First-principles data

FeF2 → FeF + F (gas phase) by r²SCAN-D4//ωB97X-D3(BJ) (remark: not checked against measurements; a ground state's spin is unsure) → BDE at 0 K 5.75 eV
addition channel of the gas-phase MoO2Br2 + HI reaction leading to MoO(OH)Br2I by ωB97M-V//ωB97X-D3(BJ) (remark: not checked against measurements) → H(products) − H(reactants) at 298 K 9.6 kJ/mol, Gibbs free energy change for the reaction at 100 °C and 1 bar 61.0 kJ/mol, Gibbs free energy change for the reaction at 200 °C and 1 bar 75.1 kJ/mol, Gibbs free energy change for the reaction at 300 °C and 1 bar 89.1 kJ/mol, Gibbs free energy change for the reaction at 400 °C and 1 bar 102.9 kJ/mol
first transition state in the aqueous cleavage of the B-O bond of [B(OH)3-OSiH3]⁻ (a cluster model of borosilicate glass) by water (helped by H3PO4), 3 further explicit waters, etchant at 1 mol/L, dissociative path; at this point: B-O breaks and 2 H transfers by ωB97M-V/SMD//B3LYP-D4 → bond order (Wiberg) of the B–O linkage to the departing fragment 0.56, intrinsic atomic orbital (IAO) charge on the B center 0.88 e, q_IAO(leaving O) -0.83 e
HfO2, tetragonal, S.G. P42/nmc, 6.25% of cation sites occupied by Ce, on a (001) polar-phase template at 0% epitaxial strain, in its own energetically favored orientation, one Hf30Ce2O64 quasirandom configuration by r²SCAN+rVV10 → effective number of nearest neighbors of Ce 7.4, mean bond distance of Ce to its bonded neighbours 2.290 Å, effective number of nearest neighbors of Hf 6.4, mean bond distance of Hf to its bonded neighbours 2.134 Å, effective number of nearest neighbors of O 3.2, mean bond distance of O to its bonded neighbours 2.143 Å
polar orthorhombic ZrO2 (space group 29) with cation-site Gd at 12.5% and compensating O vacancies on 3.12% of the O sublattice, zero external stress, random alloy modelled by one Zr28Gd4O62 SQS by DFT (r2SCAN) (remark: not checked against measurements; a more distorted form of the stress-free polar phase is lower) → bulk modulus (Voigt–Reuss–Hill average) 199 GPa, VRH shear modulus 87 GPa
electron-impact cracking of Bi(OH)2 gas to Bi(OH)⁺ + OH + 2e⁻ by CCSD(T)//ωB97X-D3(BJ) (remark: not checked against measurements) → thermochemical threshold at 0 K 10.49 eV
bare TiN(100), reaction Ru(PhEt)(Et-chd) → Ru(PhEt)* + Et-chd* (Ru(PhEt)(Et-chd) = (1-ethyl-1,4-cyclohexadiene)(ethylbenzene)ruthenium) at a full inhibitor layer of pyridine (bound by pyridine → C5H4N* + ½ H2; 4.5 per nm²), 1.78 nm² cell, gas at 10 Pa by transition-state theory on r²SCAN+rVV10 (remark: not checked against measurements; a structure isn't fully relaxed; a surface atom is drawn up, over an unknown barrier; from a constrained structure, not a true saddle; its electronic state is in doubt; the final products' energy is unknown; with estimated vibrations) → common logarithm of the net per-site reaction rate in s⁻¹ at 150 °C, competition from other reactions ignored -77.2, common logarithm of the net per-site reaction rate in s⁻¹ at 250 °C, competition from other reactions ignored -62.7, common logarithm of the net per-site reaction rate in s⁻¹ at 350 °C, competition from other reactions ignored -52.8
Ca interstitial in a-InGaZnO4, EF = Eg/2 above the VBM by DFT (r2SCAN) (remark: not checked against measurements; a learned potential made the glass) → q of the most stable charge state 2 e
Si(100)-(2×1), with one NH2 and one H on each dimer, and every NH2 on the same side of the row, band of the bend of NH bonded to two Si (the higher in wavenumber of 2 such; one mode per cell) at the reacting site after the step N-H* + SiMe3(NMe2) → N-SiMe3* + HNMe2, 1.2 nm² cell by DFT-PBEsol (remark: the product may have lower forms) → harmonic wavenumber 1208 cm⁻¹
reaction SiCl* → Cl* + Si* on Si-terminated MnP-type RhSi(011) (axes b < a < c) by rev-vdW-DF2 → d(Si–Cl) at the transition state for the bond being cleaved 2.31 Å, modulus of the imaginary harmonic frequency of the transition structure on a rigid slab 84 cm⁻¹, net Bader charge of the adsorbate at the transition state 0.14 e, zero-point energy contribution to the forward activation barrier -0.01 eV
InGaZnO4 (amorphous), O atom (neighbours Ga at 1.86 Å (which has 4 O), Zn at 1.97 Å (3 O), In at 2.06 Å (5 O); 2.23 Å from the defect) at an O vacancy (charge 0; the missing O was bonded to 2 Ga and 1 Zn; nearest metals In at 2.1 Å, Zn at 2.1 Å, Ga at 2.2 Å, Ga at 2.9 Å and In at 3.2 Å) by LAK with a full core hole on r²SCAN geometries (remark: such values missed their lab check; a learned potential made the glass) → change in oxygen K-edge X-ray absorption onset energy from that of the same atom without the defect 0.12 eV, O K-edge XAS spectral centroid relative to that of the same atom in the absence of the defect -0.29 eV
reaction TaCl5(g) + 9/2 SiH3N(CH3)2(g) → TaSi2(s) + 9/2 CH3NCH2(g) + 5/2 SiCl2(g) + 9 H2(g) by CCSD(T) with measured sublimation enthalpies and rev-vdW-DF2's formation energy of the solid → enthalpy change of the reaction at 298 K 7.56 eV
[MoOF5]²⁻ dissolved in water, six-coordinate octahedral, total spin 1/2 by B3LYP-D4/C-PCM with no outer waters → zero-point energy (ZPE) 31.2 kJ/mol, coordination number of the Mo center 6
surface-bound CNH2 on PtSi (011) in the b < a < c axis setting, Si-terminated by rev-vdW-DF2 (remark: the surface itself rearranges) → Bader charge on the adsorbate (net) -1.00 e, change in work function due to adsorption of one adsorbate per 1.58 nm² -0.56 eV, ω_max of the adsorbate (harmonic) 3495 cm⁻¹
amorphous In-Ga-Zn-O (In:Ga:Zn = 4:1:1), O atom (bonded to 1 In, 1 Ga and 1 Zn; 3.72 Å from the defect) at an O vacancy (charge +2; the missing O was bonded to 1 In, 1 Ga and 2 Zn; nearest metals In at 2.3 Å, Zn at 2.4 Å, Zn at 2.5 Å, Ga at 3.1 Å and Zn at 3.2 Å) by LAK on r²SCAN geometries (remark: such values missed their lab check; a learned potential made the glass; includes a lasting rearrangement of the glass) → C_Q(¹⁷O) 5.01 MHz
Mo(110)-(2×1) with 0.5 ML of O in threefold hollow sites, surface Mo atom (bonded to O and 10 Mo, and to Cl of the adsorbate; 1.1 Å below the adsorbate-free surface's top heavy atom; one of 4 alike) beside reacted TiCl4 (split into Cl2Ti (on Mo and O) and 2 × Cl (on Mo)), coverage 0.89 × 10¹⁴ cm⁻² by r²SCAN+rVV10 (remark: other products may be lower) → Mo-O bond distance 2.15 Å, shortest Mo–Mo bond length 2.60 Å, largest bond length d(Mo–Mo) 3.18 Å, distance from surface Mo to the bonded Cl atom of the adsorbate 2.50 Å